NbTaPdS$_6$, atomically thin sheet, ε = +6% along the shortest lattice translation, zero transverse strain
functional: DFT (PBE)
⟨d$_{NN}$⟩: 2.430 Å
vertical distance between the top and bottom atoms: 3.596 Å
shortest center-to-vertex distance in the S coordination polyhedron: 2.342 Å
d$_{max}$ from S to its first coordination shell: 2.615 Å

Ga$_4$As$_3$Bi (Pmm2), +1.5% (001) biaxial strain, out-of-plane dimension fixed
functional: DFT (r2SCAN)
⟨d$_{NN}$⟩: 2.517 Å
shortest center-to-vertex distance in the As coordination polyhedron: 2.467 Å
d$_{max}$ from As to its first coordination shell: 2.518 Å